PBEsol+DMFT run on Nb2Mn3Ge (space group P6_3/mmc, No. 194) finished: maximum dynamically screened moment of a d shell in the paramagnetic state = 1.293 μB, largest instantaneous d-shell magnetic moment = 2.357 μB, quasiparticle mass renormalisation = 2.615
PBEsol+DMFT run on wolframite InNbO4 finished: maximum dynamically screened moment of a d shell in the paramagnetic state = 0.000 μB, largest instantaneous d-shell magnetic moment = 1.355 μB
PBEsol+DMFT run on Co2FeSi (space group Fm-3m, No. 225), substitutional arsenic impurity at the iron site (As_Fe), 1 in 8 finished: maximum dynamically screened moment of a d shell in the paramagnetic state = 2.511 μB, largest instantaneous d-shell magnetic moment = 2.716 μB
PBEsol+DMFT run on Rb3CrH6 (space group Fm-3m, No. 225) finished: maximum dynamically screened moment of a d shell in the paramagnetic state = 3.292 μB, largest instantaneous d-shell magnetic moment = 3.469 μB